Formula & Space group & Functional & Result & lab value \\
\hline
stannite Cu2HgGeTe4 & I-42m & r2SCAN+rVV10 & ρ$_{calc}$ 6.71 g/cc; E$_{hull}$ (compound itself excluded from the hull) 1 meV atom⁻¹; E$_{coh}$ 3.01 eV/atom; density of states at the Fermi level 0.03 per eV per atom & density = 6.783 g/cm³ (stannite, 300 K, X-ray) \\
orthorhombic GaDy & Cmcm, no. 63 & r2SCAN meta-GGA & ρ$_{calc}$ 8.16 g/cc; E$_{hull}$ (compound itself excluded from the hull) -39 meV atom⁻¹; density of states at the Fermi level 0.55 per eV per atom & - \\
Ti5CuBi3 & P63/mcm & r2SCAN meta-GGA & ρ$_{calc}$ 9.18 g/cc; E$_{hull}$ (compound itself excluded from the hull) 16 meV atom⁻¹; E$_{coh}$ 4.01 eV/atom; density of states at the Fermi level 0.55 per eV per atom & - \\
SrCa(O2)2 & P4/mmm & r2SCAN+rVV10 & ρ$_{calc}$ 4.15 g/cc; E$_{hull}$ (compound itself excluded from the hull) 72 meV atom⁻¹; E$_{coh}$ 4.70 eV/atom & - \\